Calculated properties

crystal & case & theory & remark & result \\
\hline
reaction Ru(cod)(CO)* → Ru(CO)* + cod* on Ru(0001) & cod: 1,5-cyclooctadiene & optB88-vdW//rev-vdW-DF2 & the same calculation in rev-vdW-DF2 missed its lab check; the barrier may be too low, as DFT didn't follow the whole path; DFT didn't follow the whole path & activation energy from the adsorbed reactant 1.37 eV \\
surface reaction CH2C(C)CH2(a) → CH2CCH2(a) + C(a) over Al-terminated CuAl2(001) (θ phase) & - & r2SCAN+rVV10//rev-vdW-DF2 & the same calculation in rev-vdW-DF2 missed its lab check; the surface itself rearranges; the saddle has no imaginary mode on a rigid slab; a much lower path may exist & activation energy from the adsorbed reactant 1.89 eV \\
dissociation of adsorbed CHC(CH)N into adsorbed CHCCH and N on Mo(111) & - & rev-vdW-DF2 & this method missed its lab check & activation energy from the adsorbed reactant 0.70 eV \\
Al(C2H5)Cl2(ads) → AlCl2(ads) + C2H5(ads) on mixed-terminated (Al/Co) CoAl(110) & - & optB88-vdW//rev-vdW-DF2 & the same calculation in rev-vdW-DF2 missed its lab check & activation energy from the adsorbed reactant 0.56 eV; energy of the activated complex relative to the reactant in the gas phase -1.32 eV \\
*Al(Me-amd)Cl → *Al(Me-amd) + *Cl on Al3Sc(111) (Al/Sc termination) & Me-amd: N,N'-dimethylacetamidinate & RPBE//rev-vdW-DF2 & the top lies below the separated reactants or products & activation energy from the adsorbed reactant 0.15 eV \\
elementary step SiCl2F2* + * → SiClF2* + Cl* on NbSi2(10-12) with Si termination & - & optB88-vdW//rev-vdW-DF2 & the same calculation in rev-vdW-DF2 missed its lab check & activation energy from the adsorbed reactant 0.45 eV; energy of the activated complex relative to the reactant in the gas phase 0.03 eV \\
reaction Ti(Cp)* → Ti* + (Cp)* on Al-terminated γ-TiAl(110) & - & RPBE//rev-vdW-DF2 & - & activation energy from the adsorbed reactant 2.50 eV \\
the reaction NH2CH2CH2NH2* → NH2CH2CH2NH* + H* on Al/Ni-terminated NiAl(110) & - & RPBE//rev-vdW-DF2 & - & activation energy from the adsorbed reactant 0.99 eV; energy of the activated complex relative to the reactant in the gas phase 0.42 eV \\
elementary step MoOCl* + * → MoO* + Cl* on Mo3Si(110) with Si termination & - & RPBE//rev-vdW-DF2 & - & activation energy from the adsorbed reactant 1.02 eV \\
the reaction Ir(cyclo[CCH2CH2CHCHCH2CH2CH])* → Ir* + cyclo[CCH2CH2CHCHCH2CH2CH]* on Ir(111) & - & r2SCAN+rVV10//rev-vdW-DF2 & the same calculation in rev-vdW-DF2 missed its lab check; the barrier may be too low, as DFT didn't follow the whole path; a much lower path may exist; DFT didn't follow the whole path & activation energy from the adsorbed reactant 1.95 eV \\
the reaction TaF3* → TaF2* + F* on N-terminated ε-TaN(10-11) & - & rev-vdW-DF2 & this method missed its lab check & activation energy from the adsorbed reactant 0.42 eV; energy of the activated complex relative to the reactant in the gas phase -4.46 eV \\
surface reaction CH3CH2CH2N(CH3)CH3_ads → CH3CHCH2N(CH3)CH3_ads + H_ads on NiSi(111), Ni/Si termination & - & optB88-vdW//rev-vdW-DF2 & the same calculation in rev-vdW-DF2 missed its lab check & activation energy from the adsorbed reactant 1.35 eV; energy of the activated complex relative to the reactant in the gas phase -0.17 eV \\
dissociation of adsorbed AlH2(N(CH3)3) into adsorbed AlH2 and adsorbed N(CH3)3 on Co(0001) & - & optB88-vdW//rev-vdW-DF2 & the same calculation in rev-vdW-DF2 missed its lab check; only an estimate, as no saddle converged; a reactant or product has no intact minimum; further bonds break past the saddle & activation energy from the adsorbed reactant 1.48 eV \\
formation of AlCl2* and CH3CH(CH2)CH3* from Al(CH3CH(CH2)CH3)Cl2* on the Al3Ta(110) surface terminated by aluminum & - & optB88-vdW//rev-vdW-DF2 & the same calculation in rev-vdW-DF2 missed its lab check; the top lies below the separated reactants or products & activation energy from the adsorbed reactant 0.57 eV; energy of the activated complex relative to the reactant in the gas phase -1.61 eV \\
C2H5(a) → CH3(a) + CH2(a) at the Si-terminated CoSi2(111) surface & - & RPBE//rev-vdW-DF2 & - & activation energy from the adsorbed reactant 1.81 eV \\
dissociation of adsorbed CH3O into adsorbed HCHO and H on Si/Ti-terminated C54 TiSi2(131) (a < b < c setting) & - & RPBE//rev-vdW-DF2 & the surface itself rearranges; the barrier may be too low, as DFT didn't follow the whole path & activation energy from the adsorbed reactant 1.75 eV \\